Simulation summary

According to transition-state theory on r2SCAN+rVV10, the etch step (*O)2(*SiCl)SiCl + HCl(g) → (*O)(*SiCl)SiCl2 + *OH (HCl breaking the Si-O back bond; O inserted in two of its back bonds) on Cl/Si(100)-(2×1) with Cl-Si-Si-Cl dimers (in-plane cell area of 1.18 nm²) (remark: this method missed its lab check on barriers) has a log10 of the forward rate per vacant site (s⁻¹) from the gas at a reactant partial pressure of 1 Torr and 25 °C of -19.2, a log10 of the forward rate per vacant site (s⁻¹) from the gas at a reactant partial pressure of 1 Torr and 250 °C of -9.8, a log10 of the forward rate per vacant site (s⁻¹) from the gas at a reactant partial pressure of 1 Torr and 600 °C of -4.7, a log₁₀[k(25 °C)/s⁻¹] for reaction from the adsorbed complex of -13.6 and a log₁₀[k(250 °C)/s⁻¹] for reaction from the adsorbed complex of -3.4.